## Au4Pd2InBi (P4/mmm)
PET-MAD-S 1.6 (machine-learned potential) results
volume: 18.5 Å³/atom